crystal & symmetry & system & method & remark & result \\
\hline
pristine surface of amorphous InGaZnO4 & - & C atom (in CHO2; bonded to H and 2 O) of reacted HCOOH (split into CHO2 (on In and Zn) and H (on O)), areal coverage of 0.86 per square nanometer & r2SCAN+rVV10 & one small patch, and a learned potential made the glass; other products may be lower & bond length C-H 1.10 Å; shortest bond length C-O 1.25 Å; longest bond length C-O 1.26 Å; height above the adsorbate-free surface's top heavy atom 0.7 Å \\
the gas-phase reaction SiH3OCH(CH3)2 → CH3C(CH3)O + SiH4 & - & - & PBE0-D3(BJ) & - & magnitude of the transition state's imaginary frequency 746 cm-1; C-H distance in the transition state (breaking bond) 1.503 Å; Si-O distance in the transition state (breaking bond) 2.026 Å; Si-H distance in the transition state (forming bond) 1.597 Å \\
Si (silicon) & - & Au–B complex (Au_Si–B_Si), charge +1, spin 1/2, about C3v symmetry, nucleus: Si with 1 B at 2.06 Å and 3 Si at 2.38 to 2.39 Å, 2.06 Å from the atom with the most spin, mean of 3 alike & PBEsol on HSE06 geometries & sensitive to the k-mesh; rough, as it's sensitive to the k-mesh; the isotropic part lacks core polarization & isotropic ²⁹Si hyperfine coupling a 7.48 MHz; axial ²⁹Si hyperfine coupling b (A∥ = a + 2b) -1.05 MHz \\
monoclinic zirconium dioxide & - & W substitutional on Zr (W_Zr), net magnetization 1 μB (q = +1), 2 μB (q = 0) & DD-r2SCAN & - & transition level above valence band (+1/0) 3.79 eV; transition level below conduction band (+1/0) 2.22 eV \\
baddeleyite-type hafnia & - & Ru substitutional on Hf (Ru_Hf), charge +1, spin 3/2, about C1 symmetry, nucleus: Ru with 6 O at 1.87 to 2.06 Å, part of the defect and with the most spin & HSE06 & transition-metal guests' couplings missed their lab check; the orbital term is left out, and may be large & isotropic ¹⁰¹Ru hyperfine coupling a 68.7 MHz; axial ¹⁰¹Ru hyperfine coupling b (A∥ = a + 2b) -2.23 MHz \\
h-boron nitride & P63/mmc & Si substitutional on N (Si_N) & r2SCAN+rVV10 with HSE06 band edges + a polaron self-interaction correction & may be too deep; the host's gap may be too narrow; this method missed its lab check & transition level above valence band (0/-1) 3.03 eV; transition level below conduction band (0/-1) 2.48 eV \\
interstitial hydrogen near the SiO2/Si(110) heterointerface & - & amorphous SiO2 layer, 5.2 Å away from interface 2, bonded to 1 oxygen when the charge is +1 and to 1 silicon when it is -1 & HISS & one site in one model; the same calculation in HSE06 missed its lab check & transition level above valence band of Si (+1/-1) 1.38 eV \\
Zr-doped wurtzite Al0.75Sc0.25N with Zr on 6.25% of cation sites and charge-compensating vacancies on 2.08% of cation sites & - & stress-free, Al32Sc12Zr3N48 SQS supercell, one configuration, monodomain & r2SCAN & the same calculation in r2SCAN+rVV10 missed its lab check & piezoelectric constant d33 19.8 pm/V; piezoelectric constant d31 -6.8 pm/V; piezoelectric constant d15 -1.9 pm/V; piezoelectric constant d33,f of a clamped film (along c) 12.06 pm/V \\
gas-phase dissociation SnH2(PH3)⁺ → SnH2⁺ (as loosely held pieces) + PH3 & - & - & ωB97M-V//ωB97X-D3(BJ) & not checked against measurements & dissociation energy at 0 K 0.80 eV \\
amorphous In-Ga-Zn oxide (In:Ga:Zn = 2:1:1) & - & Ga atom (bonded to 4 O at 1.82 to 1.86 Å), defect-free, quenched sample 1 & LAK on r2SCAN geometries & such values missed their lab check; a learned potential made the glass & quadrupole coupling C_Q of ⁷¹Ga -15.0 MHz \\
bond scission of adsorbed BHN(CH3)2 that gives BN(CH3)2* and H* on molybdenum (110) & - & - & harmonic transition-state theory on rev-vdW-DF2 & this method missed its lab check on barriers & log10 of the forward rate constant in s⁻¹ (200 °C) 10.3; log10 of the forward rate constant in s⁻¹ (300 °C) 10.9; log10 of the forward rate constant in s⁻¹ (400 °C) 11.2; log10 of the backward rate constant in s⁻¹ (300 °C, per site at unit coverages) 10.0 \\
amorphous In-Ga-Zn oxide (In:Ga:Zn = 3:2:1) & - & O atom (bonded to 1 In, 1 Ga and 1 Zn; 3.17 Å from the defect) at an O vacancy holding two H (charge +2; as one H on metal and a hydroxyl; the missing O was bonded to 2 In and 1 Zn; nearest metals In at 1.9 Å, Zn at 2.3 Å, In at 2.6 Å, Ga at 2.9 Å and Ga at 3.3 Å) & r2SCAN & such values missed their lab check; a learned potential made the glass & quadrupole coupling C_Q of ¹⁷O -5.21 MHz; field-gradient asymmetry η 0.82 \\
the reaction TaI5(g) + 2 SiHCl3(g) + 9/2 H2(g) → TaSi2(s) + 6 HCl(g) + 5 HI(g) & - & - & ωB97M(2) with measured sublimation enthalpies and rev-vdW-DF2's formation energy of the solid & the same calculation in ωB97M-V missed its lab check & reaction enthalpy at 298 K 6.31 eV \\
gaseous RhCl2(NH2) & - & name: amidodichlororhodium & ωB97M-V without VV10//ωB97X-D3(BJ) & a ground state's spin is unsure & dipole moment 4.53 D \\
amorphous SiO2 with 4.1 OH per nm², carrying the product of O-H* + Mo(PhEt)2 → O-Mo(PhEt)(PhEt·H)* & - & reaction Mo(PhEt)(PhEt·H)* + H2 → MoH(PhEt)* + PhEt·H2, A = 1.45 nm² per cell & r2SCAN+rVV10 & one patch of a glass that a learned potential made; the precursor's own reaction is doubtful; the slab has a lower form & length of the new Mo-H bond in the product 1.69 Å \\
TiO2:Sc,Mo (rutile, 2 Sc_Ti + 1 Mo_Ti in 8 f.u.) & - & lowest-energy atomic arrangement found, Imm2 after optimization at zero stress & r2SCAN+rVV10 & not checked against measurements & share of O in the valence band edge 0.99; share of Mo in the conduction band edge 0.41; share of Ti in the conduction band edge 0.40; share of O in the conduction band edge 0.17 \\